Crystal & Symmetry & Case & Functional & Remark & Result \\
\hline
methylated amorphous SiO2 (a model of SiOCH), with 2.8 Si-CH3 and 1.4 OH per nm², carrying the product of O-H* + Ru(C6H6)(chd) → O-Ru(C6H6)(chd·H)* & - & reaction Ru(C6H6)(chd·H)* + H2 → Ru(chd·H)(H2)* + C6H6 (with further changes of bonds), 1.45 nm² cell & optB88-vdW//r²SCAN+rVV10 & not checked against measurements; a lower path may exist; one patch of a glass that a learned potential made; the slab may have a lower form & activation energy from the adsorbed state 1.21 eV; ΔE‡ relative to the separated reactants 1.11 eV \\
Ta(NH)I$_{4}$* → TaI$_{4}$* + NH* on TaN(10$\bar{1}$1) (ε phase, N-term.) & - & - & harmonic transition-state theory on rev-vdW-DF2 & this method missed its lab check on barriers & log10 of the forward rate constant in s⁻¹ at 200 °C 0.2; log10 of the forward rate constant in s⁻¹ at 300 °C 2.3; log10 of the forward rate constant in s⁻¹ at 400 °C 3.8; log₁₀(k_−1/s⁻¹), reverse step, per site with θ = 1 for each reacting adsorbate, T = 300 °C 0.4 \\
bare Ru(0001) & - & reaction Ru(tmm)(CO)3 → Ru(tmm)(CO)2* + CO* (Ru(tmm)(CO)3 = tricarbonyl(trimethylenemethane)ruthenium) at a full inhibitor layer of benzaldehyde (bound by benzaldehyde → C7H5O* + ½ H2; 2.5 per nm²), 1.57 nm² cell & rev-vdW-DF2//r²SCAN+rVV10 & not checked against measurements; from a constrained structure, not a true saddle; other bonds change too; the inhibitors move aside, over an unknown barrier; the top may be a constrained point on the way into the layer & ΔE‡ relative to the separated reactants 2.04 eV; shift of the transition-state energy by the inhibitor, inhibited less uninhibited surface, each at its best site 5.38 eV \\
pristine Co(0001) & - & reaction MoCp2H2 → MoH(C5H5)2* + H* (MoCp2H2 = bis(cyclopentadienyl)dihydridomolybdenum), 0.84 nm² cell & r²SCAN+rVV10 & this method missed its lab check on barriers & ΔE‡ relative to the separated reactants -1.77 eV \\
gas-phase reaction AuMe(CO) → AuMe + CO & - & - & a collision-limit estimate on r²SCAN-D4//PBE0-D3(BJ) & not checked against measurements & upper-bound log10 k(p→∞) at 200 °C, with k in s⁻¹ -0.3; upper-bound log10 k(p→∞) at 300 °C, with k in s⁻¹ 2.8; upper-bound log10 k(p→∞) at 400 °C, with k in s⁻¹ 5.0 \\
scandium-doped ZrO$_{2}$ in the polar Pca2_1 phase, Sc on 6.25% of cation sites with compensating V_O on 1.56% of O sites & - & (001) film at +1% biaxial strain, one quasi-random Zr30Sc2O63 cell & DFT (LDA) & not checked against measurements & a 5.253 Å; b-axis lattice parameter 5.065 Å; lattice constant c 5.007 Å \\
gas-phase reaction HfCpCl3 + Si(NH2)(OSiH3)3 → Hf(NHSi(OSiH3)3)Cl3 + CpH & - & second reactant: a molecular model of an amino group on oxide; surface modeled: silicon oxynitride & ωB97X-D3(BJ) & another of the model's groups binds in the highest saddle, which may lie too low & entropy of activation at 298 K and 1 bar (singlet pathway, from separated reactants) -252.0 J/(mol K); zero-point energy correction to the activation enthalpy from separated reactants (singlet pathway) -7.3 kJ/mol \\
amorphous InGaZnO$_{4}$ containing an H_i defect & - & - & HISS & a learned potential made the glass; not checked against measurements & standard deviation among samples of the +1/-1 charge-state transition level, taking the energetically most favourable site for each charge and only hydridic H at charge -1 0.10 eV \\
adsorbed NH$_{3}$ on Ir(211) & - & - & RPBE//rev-vdW-DF2 & the same calculation in rev-vdW-DF2 missed its lab check & surface binding energy of the adsorbate, E$_{b}$ (negative if bound) -0.95 eV \\
V_O defect in the TiN(001)–a-ZrO$_{2}$–TiN(001) sandwich & - & 6.0 Å from the electrode's outer plane at interface 1, in the amorphous ZrO2, at a site bonded to 3 Zr, 8.6×10¹³ per cm² & hybrid DFT (HSE06) & one site in one model; only metastable here; includes a wider rearrangement of the stack; a lone defect's would differ; far spins add noise; not checked against measurements & defect formation energy, E$_{F}$ set by the metal electrode, μ from the total energy of the O$_{2}$ molecule 4.67 eV; ΔE$_{scav}$ for O from this site to an interstitial position in the bulk-like part of the electrode (< 0 favourable) 6.24 eV; energy cost of moving oxygen from this site into an existing nitrogen vacancy in the electrode (negative when favourable) 0.65 eV \\
wurtzite GaN & P63mc & S on N's site next to interstitial N, charge 0, Cs symmetry, local vibrational mode: the 2nd highest of 4 & DFT (r2SCAN) & - & harmonic frequency 819 cm^-1; localised-mode wavenumber in the harmonic approximation for ¹⁵N rather than ¹⁴N on the defect's N site 798 cm^-1 \\
pristine Cu(111) & - & reaction Hf(NMe2)4 → C8H23HfN4* + H* (by C-H scission; Hf(NMe2)4 = tetrakis(dimethylamido)hafnium) at a full inhibitor layer of HCOOH (bound by HCOOH → CHO2* + ½ H2; 6.7 per nm²), less one molecule per cell,, 1.48 nm² cell, gas at 10 Pa & transition-state theory on r²SCAN+rVV10 & not checked against measurements; an unconfirmed saddle; the inhibitors move aside, over an unknown barrier; with estimated vibrations & Arrhenius activation energy of the surface reaction starting from the adsorbed state at 250 °C 0.20 eV; log10 of the first-order pre-exponential factor for reaction of the adsorbed species in s⁻¹ at 250 °C 13.1; log10 of the rate constant from the adsorbed state in s⁻¹ at 250 °C 11.2; log10 of the rate constant of the reverse reaction in s⁻¹ at 250 °C 7.0; log10 of the reactive sticking probability at 250 °C 0.0 \\